Computed values

Crystal; Case; Method; Remark; Result
low-density amorphous InGaZnO₄ (5.24 g/cm³); "O atom (bonded to 1 In and 2 Zn; 3.10 Å from the defect) at an O vacancy holding two H (charge 0; as two H on metals; the missing O was bonded to 2 Ga and 1 Zn; nearest metals Zn at 1.7 Å, Ga at 2.0 Å, Ga at 2.7 Å, Zn at 2.8 Å and Zn at 3.5 Å)"; LAK on r2SCAN geometries; "such values missed their lab check; a learned potential made the glass; includes a lasting rearrangement of the glass"; nuclear quadrupole coupling constant C_Q of ¹⁷O 3.56 MHz
CoCp adsorbed on Al/Co-terminated CoAl(110); -; optB88-vdW//rev-vdW-DF2; the same calculation in rev-vdW-DF2 missed its lab check; reaction energy of formation from solid cobalt, gaseous CH₄ and gaseous H₂ 4.85 eV
HfO₂:Si (Pca2₁, Si on 6.25% of cation sites); (111) layer under equibiaxial strain of +1%, one Hf₃₀Si₂O₆₄ special quasi-random cell, domain-wall-free switching through Pbcm with oxygen displaced across the cation layers; r2SCAN+rVV10; -; "V_TS per cation 33.07 Å³; calculated band gap E_g (at the transition state) 4.6 eV"
perovskite (SrTiO₃)_8 containing 7 substitutional Zr at Ti positions; single quasirandom supercell with P1̄ symmetry at zero stress; r2SCAN+rVV10; not checked against measurements; greatest distance of any O atom from its ideal site 0.50 Å